DFT results

According to rev-vdW-DF2, the reaction EtCpH* → (EtCp)* + H* on Al-terminated RuAl(100) (EtCpH: 1-ethylcyclopentadiene) (remark: this method missed its lab check) has a transition-state energy relative to the adsorbed reactant of 0.63 eV and a saddle-point energy with respect to the gaseous reactant of -0.86 eV.
According to PBE0-D3(BJ)/SMD//B3LYP-D4, the aqueous cleavage of the Sb-O bond of Sb(OH)2-OSb(OH)2 (a cluster model of the native oxide of a III-V compound of Sb) by H2O2 (keeping its O-O bond) (associative attack at 1 molar etchant, with 3 more water molecules included explicitly) (remark: this method missed its lab check) has a free energy of the pre-reaction complex with respect to the isolated reactants at 25 °C of 11.7 kJ mol⁻¹, a free energy of TS1 with respect to the isolated reactants at 25 °C (Sb–O formation with 2 H transfers) of 60.6 kJ mol⁻¹, a Gibbs free energy change for forming the intermediate adduct from the separated reactants at 25 °C of 24.9 kJ mol⁻¹ and a ΔG of the product complex vs. separated reactants (25 °C) of 21.0 kJ mol⁻¹.